Computed values

Calculations on triclinic C4H12O6P2 [P-1] with r²SCAN+rVV10 yield an energy above hull of 18 meV/atom, a cohesive energy of 4.38 eV/atom and a density of 1.69 g/cm³. With DFT (r2SCAN), we obtain for monoclinic Na2PmSmS4 [P2/m] (remark: 4f levels left out) an energy above hull of 0.0 meV/atom and a density of 4.08 g/cm³.